oxidation of the Ge–Si bond in GeH2(SiH3)-SiH3 (a cluster model of SiGe) by aqueous H2O2 in the presence of NH3, 3 further explicit waters, etchant at 1 mol/L, its parts already together, multistep oxidation; PBE0-D3(BJ)/SMD//B3LYP-D4 (remark: this method missed its lab check; the vibrations don't confirm a saddle); Gibbs energy of the third transition state relative to the separated reactants (Ge-O forms, O-O breaks and 2 H transfers, 25 °C) 85.0 kJ/mol
hydrolysis of the Si–N bond in the silicon nitride cluster model Si(NHSiH3)(OH)2-NHSiH3 by water in aqueous solution, 3 further explicit waters, in pure water, associative path; ωB97M-V/C-PCM//B3LYP-D4 (remark: this method missed its lab check; in ωB97M-V/SMD it lies below a neighboring minimum, so is no barrier from that side); Gibbs energy of the third transition state relative to the separated reactants (Si-N breaks, 25 °C) 30.3 kJ/mol
hydrolysis of the Si–N bond in the silicon nitride cluster model Si(NH2)(OH)2-NH2 by water in aqueous solution, 3 further explicit waters, in pure water, associative path; DLPNO-CCSD(T)/CBS//B3LYP-D4 plus ωB97M-V/SMD solvation (remark: this method missed its lab check; in ωB97M-V/SMD it lies below a neighboring minimum, so is no barrier from that side); Gibbs energy of the third transition state relative to the separated reactants (2 H transfers, 25 °C) 60.3 kJ/mol
the aqueous cleavage of the Si-O bond of Si(OSiH3)2(NH2)-OSiH3 (a cluster model of silicon oxynitride) by acid hydrolysis with H3O⁺, 3 further explicit waters, etchant at 1 mol/L, associative path; LC-ωPBE-D3(BJ)/SMD//B3LYP-D4 (remark: this method missed its lab check; in ωB97M-V/SMD it lies below a neighboring minimum, so is no barrier from that side); Gibbs energy of the third transition state relative to the separated reactants (H transfer, 25 °C) 13.8 kJ/mol
Si-N bond breaking by acid hydrolysis (H3O⁺ in water, Si3N4 cluster model SiF3-NH2), 3 further explicit waters, etchant at 1 mol/L, associative path; LC-ωPBE-D3(BJ)/SMD//B3LYP-D4 (remark: this method missed its lab check; a structure keeps a stray imaginary mode; probably too high, as the hydronium must stay beside the bond); Gibbs energy of the third transition state relative to the separated reactants (H transfer, 25 °C) -15.3 kJ/mol
aqueous scission of the silicon–nitrogen bond in Si(OH)3-NHBH2 (a molecular model for SiBN) by HF in the presence of H3O⁺, 3 further explicit waters, etchant at 1 mol/L, its parts already together, associative path; LC-ωPBE-D3(BJ)/SMD//B3LYP-D4 (remark: this method missed its lab check; in ωB97M-V/SMD it lies below a neighboring minimum, so is no barrier from that side); Gibbs energy of the third transition state relative to the separated reactants (H transfer, 25 °C) 52.3 kJ/mol; Gibbs energy of the fourth transition state relative to the separated reactants (Si-N breaks, 25 °C) 21.8 kJ/mol
the aqueous cleavage of the Si-N bond of Si(NH2)3-NHSi(CH3)3 (a cluster model of SiCN) by water (helped by H3PO4), 3 further explicit waters, etchant at 1 mol/L, associative path; ωB97M-V/SMD//B3LYP-D4 (remark: this method missed its lab check; in ωB97M-V/SMD it lies below a neighboring minimum, so is no barrier from that side); Gibbs energy of the third transition state relative to the separated reactants (H transfer, 25 °C) -57.2 kJ/mol
the aqueous cleavage of the Si-O bond of Si(OSiH3)2F-OSiH3 (a cluster model of SiO2) by water, 3 further explicit waters, in pure water, associative path; DLPNO-CCSD(T)/CBS//B3LYP-D4 plus ωB97M-V/SMD solvation (remark: this method missed its lab check; in ωB97M-V/SMD it lies below a neighboring minimum, so is no barrier from that side); Gibbs energy of the third transition state relative to the separated reactants (H transfer, 25 °C) 68.9 kJ/mol
rupture of the silicon–silicon bond in a Si(SiH3)F2-SiH3 cluster representing silicon by HF together with acetic acid in aqueous medium, 3 further explicit waters, etchant at 1 mol/L, its parts already together, associative path; LC-ωPBE-D3(BJ)/SMD//B3LYP-D4 (remark: this method missed its lab check; in ωB97M-V/SMD it lies below a neighboring minimum, so is no barrier from that side); Gibbs energy of the third transition state relative to the separated reactants (2 H transfers, 25 °C) 81.9 kJ/mol
the aqueous cleavage of the Si-N bond of Si(NH2)3-NHSiH3 (a cluster model of silicon nitride) by water, 3 further explicit waters, in pure water, associative path; LC-ωPBE-D3(BJ)/SMD//B3LYP-D4 (remark: this method missed its lab check; in ωB97M-V/SMD it lies below a neighboring minimum, so is no barrier from that side); Gibbs energy of the third transition state relative to the separated reactants (H transfer, 25 °C) 23.9 kJ/mol
the aqueous cleavage of the Ge-O bond of GeF3-OSiH3 (a cluster model of SiGe's oxide) by HF with H3O⁺, 3 further explicit waters, etchant at 1 mol/L, its parts already together, associative path; ωB97M-V/SMD//B3LYP-D4 (remark: this method missed its lab check; in ωB97M-V/SMD it lies below a neighboring minimum, so is no barrier from that side); Gibbs energy of the third transition state relative to the separated reactants (H transfer, 25 °C) -28.9 kJ/mol
SiF3-SnH3 + HO2⁻ reaction in aqueous solution (Si–Sn bond oxidation, SiGeSn cluster model), 3 further explicit waters, etchant at 1 mol/L, multistep oxidation; r²SCAN-D4/SMD//B3LYP-D4 (remark: this method missed its lab check; no saddle was found, so a constrained structure stands in for it; in ωB97M-V/SMD it lies below a neighboring minimum, so is no barrier from that side); Gibbs energy of the third transition state relative to the separated reactants (Si-O forms, 25 °C) -59.2 kJ/mol
aqueous cleavage of the Si-N bond of Si(NH2)3-NHSiH3 (a cluster model of silicon nitride) by HO2⁻ (keeping its O-O bond), 3 further explicit waters, etchant at 1 mol/L, associative path; LC-ωPBE-D3(BJ)/SMD//B3LYP-D4 (remark: this method missed its lab check; in ωB97M-V/SMD it lies below a neighboring minimum, so is no barrier from that side); Gibbs energy of the third transition state relative to the separated reactants (Si-N breaks and H transfer, 25 °C) 44.9 kJ/mol
the aqueous cleavage of the Si-Si bond of SiH2(OH)-Si(SiH3)3 (a cluster model of silicon) by HF, 3 further explicit waters, etchant at 1 mol/L, associative path; ωB97M-V/C-PCM//B3LYP-D4 (remark: this method missed its lab check; in ωB97M-V/SMD it lies below a neighboring minimum, so is no barrier from that side); Gibbs energy of the third transition state relative to the separated reactants (H transfer, 25 °C) 44.6 kJ/mol
aqueous cleavage of the Si-O bond of Si(C3H7)(OH)2-OSiH3 (a cluster model of a low-k film or a silane's monolayer) by HF with H3O⁺, 3 further explicit waters, etchant at 1 mol/L, its parts already together, associative path; ωB97M-V/SMD//B3LYP-D4 (remark: this method missed its lab check; in ωB97M-V/SMD it lies below a neighboring minimum, so is no barrier from that side); Gibbs energy of the third transition state relative to the separated reactants (Si-O breaks, 25 °C) 46.1 kJ/mol
aqueous-phase reaction of OH⁻ with SiH2F-SiH3 (Si cluster model) that breaks the Si-Si bond, 3 further explicit waters, etchant at 1 mol/L, associative path; LC-ωPBE-D3(BJ)/SMD//B3LYP-D4 (remark: this method missed its lab check; in ωB97M-V/SMD it lies below a neighboring minimum, so is no barrier from that side); Gibbs energy of the third transition state relative to the separated reactants (H transfer, 25 °C) 7.7 kJ/mol
breaking of the silicon–silicon bond in Si(GeH3)(SiH3)(OH)-SiH3 (a molecular model of SiGe) by the F⁻ ion in water, 3 further explicit waters, etchant at 1 mol/L, associative path; ωB97M-V/C-PCM//B3LYP-D4 (remark: this method missed its lab check; in ωB97M-V/SMD it lies below a neighboring minimum, so is no barrier from that side); Gibbs energy of the third transition state relative to the separated reactants (H transfer, 25 °C) 46.5 kJ/mol
aqueous-phase Ge-O bond scission by HF in the SiGe oxide model cluster Ge(OH)2F-OSiH3, 3 further explicit waters, etchant at 1 mol/L, associative path; r²SCAN-D4/SMD//B3LYP-D4 (remark: this method missed its lab check; in ωB97M-V/SMD it lies below a neighboring minimum, so is no barrier from that side); Gibbs energy of the third transition state relative to the separated reactants (2 H transfers, 25 °C) 8.5 kJ/mol; Gibbs energy of the fourth transition state relative to the separated reactants (H transfer, 25 °C) 8.9 kJ/mol
aqueous cleavage of the Sb-O bond of Sb(OH)2-OSb(OH)2 (a cluster model of the native oxide of a III-V compound of Sb) by HF2⁻, 3 further explicit waters, etchant at 1 mol/L, associative path; PBE0-D3(BJ)/SMD//B3LYP-D4 (remark: this method missed its lab check; no saddle was found, so a constrained structure stands in for it); Gibbs energy of the third transition state relative to the separated reactants (Sb-O breaks, 25 °C) 17.6 kJ/mol
the aqueous cleavage of the Si-Si bond of SiH2(OH)-SiH3 (a cluster model of silicon) by F⁻, 3 further explicit waters, etchant at 1 mol/L, associative path; ωB97M-V/SMD//B3LYP-D4 (remark: this method missed its lab check; in ωB97M-V/SMD it lies below a neighboring minimum, so is no barrier from that side); Gibbs energy of the third transition state relative to the separated reactants (H transfer, 25 °C) 41.7 kJ/mol
Si–O bond breaking mediated by two HF in the SiO2 model compound Si(OH)3-OSiH3 in water, 3 further explicit waters, etchant at 1 mol/L, its parts already together, associative path; PBE0-D3(BJ)/SMD//B3LYP-D4 (remark: this method missed its lab check; in ωB97M-V/SMD it lies below a neighboring minimum, so is no barrier from that side); Gibbs energy of the third transition state relative to the separated reactants (Si-O breaks, 25 °C) 44.9 kJ/mol
aqueous Si-Si cleavage reaction between NH3 and the Si(SiH3)F2-SiH3 cluster model of silicon, 3 further explicit waters, etchant at 1 mol/L, associative path; DLPNO-CCSD(T)/CBS//B3LYP-D4 plus ωB97M-V/SMD solvation (remark: this method missed its lab check; in ωB97M-V/SMD it lies below a neighboring minimum, so is no barrier from that side); Gibbs energy of the third transition state relative to the separated reactants (2 H transfers, 25 °C) 96.9 kJ/mol
aqueous-phase reaction of HF2⁻ with SiH2(OH)-SiH2OH (Si cluster model) that breaks the Si-Si bond, 3 further explicit waters, etchant at 1 mol/L, associative path; PBE0-D3(BJ)/SMD//B3LYP-D4 (remark: this method missed its lab check; in ωB97M-V/SMD it lies below a neighboring minimum, so is no barrier from that side); Gibbs energy of the third transition state relative to the separated reactants (2 H transfers, 25 °C) 53.6 kJ/mol
H2SO4-induced splitting of the Si–N bond in a water-solvated silicon nitride cluster (SiF3-NHSiH3), 3 further explicit waters, etchant at 1 mol/L, its parts already together, associative path; ωB97M-V/C-PCM//B3LYP-D4 (remark: this method missed its lab check; no saddle was found, so a constrained structure stands in for it); Gibbs energy of the third transition state relative to the separated reactants (Si-N breaks, 25 °C) 21.5 kJ/mol
In-As bond breaking by HF(aq) in InAs modeled as an InCl2(H2O)-AsH2 cluster, 3 further explicit waters, etchant at 1 mol/L, a path on which the metal first binds the new group; ωB97M-V/SMD//B3LYP-D4 (remark: this method missed its lab check; the vibrations don't confirm a saddle; includes the metal's uptake of water; the metal may hold too few waters); Gibbs energy of the third transition state relative to the separated reactants (In-As breaks, 25 °C) 36.4 kJ/mol
the aqueous cleavage of the Si-N bond of Si(NHSiH3)(NH2)2-NHSiH3 (a cluster model of silicon nitride) by OH⁻, 3 further explicit waters, etchant at 1 mol/L, associative path; LC-ωPBE-D3(BJ)/SMD//B3LYP-D4 (remark: this method missed its lab check; in ωB97M-V/SMD it lies below a neighboring minimum, so is no barrier from that side); Gibbs energy of the third transition state relative to the separated reactants (Si-N breaks, 25 °C) 57.9 kJ/mol
aqueous scission of the silicon–oxygen bond in SiF3-OSiH3 (a molecular model for SiO2) by H3PO4 in the presence of H3O⁺, 3 further explicit waters, etchant at 1 mol/L, its parts already together, associative path; LC-ωPBE-D3(BJ)/SMD//B3LYP-D4 (remark: this method missed its lab check; no saddle was found, so a constrained structure stands in for it); Gibbs energy of the third transition state relative to the separated reactants (Si-O breaks, 25 °C) 47.6 kJ/mol
the aqueous cleavage of the W-O bond of WO2(OH)-OWO2OH (a cluster model of WO3) by H3PO4, 3 further explicit waters, etchant at 1 mol/L, a path on which the metal first binds the new group; r²SCAN-D4/SMD//B3LYP-D4 (remark: this method missed its lab check; no saddle was found, so a constrained structure stands in for it; in ωB97M-V/SMD it lies below a neighboring minimum, so is no barrier from that side; includes the metal's uptake of water; the metal may hold too few waters; forms with a further bridge, which can be much lower, were left out); Gibbs energy of the third transition state relative to the separated reactants (W-O breaks, 25 °C) -8.8 kJ/mol
Si–N scission of a water-solvated silicon nitride cluster (Si(NH2)3-NHSi(OH)3) by HF in combination with the H3O⁺ cation, 3 further explicit waters, etchant at 1 mol/L, its parts already together, associative path; LC-ωPBE-D3(BJ)/SMD//B3LYP-D4 (remark: this method missed its lab check; in ωB97M-V/SMD it lies below a neighboring minimum, so is no barrier from that side); Gibbs energy of the third transition state relative to the separated reactants (H transfer, 25 °C) -82.8 kJ/mol; Gibbs energy of the fourth transition state relative to the separated reactants (H transfer, 25 °C) -102.2 kJ/mol; Gibbs energy of the seventh transition state relative to the separated reactants (H transfer, 25 °C) -142.7 kJ/mol
aqueous cleavage of the B-N bond of B(OH)2-NHBH2 (a cluster model of boron nitride) by HF, 3 further explicit waters, etchant at 1 mol/L, associative path; DLPNO-CCSD(T)/CBS//B3LYP-D4 plus ωB97M-V/SMD solvation (remark: this method missed its lab check; in ωB97M-V/SMD it lies below a neighboring minimum, so is no barrier from that side); Gibbs energy of the third transition state relative to the separated reactants (B-N breaks, 25 °C) 42.0 kJ/mol
neutral Ge–O bond hydrolysis in GeCl3–OGeH3 (GeO2 cluster model) in water, 3 further explicit waters, in pure water, associative path; r²SCAN-D4/SMD//B3LYP-D4 (remark: this method missed its lab check; in ωB97M-V/SMD it lies below a neighboring minimum, so is no barrier from that side); Gibbs energy of the third transition state relative to the separated reactants (H transfer, 25 °C) 13.6 kJ/mol
aqueous cleavage of the Ge-Si bond of Ge(OSiH3)2(SiH3)-SiH3 (a cluster model of SiGe under its native oxide) by F⁻, 3 further explicit waters, etchant at 1 mol/L, associative path; PBE0-D3(BJ)/SMD//B3LYP-D4 (remark: this method missed its lab check; in ωB97M-V/SMD it lies below a neighboring minimum, so is no barrier from that side); Gibbs energy of the third transition state relative to the separated reactants (H transfer, 25 °C) 129.4 kJ/mol